* CsScTe2 (P63/mmc): GGA-PBEsol electron effective mass 0.53 m_0
* tetragonal ordered PtSe0.25S0.75 (I-42m, #121): GGA-PBEsol electron effective mass 0.96 m_0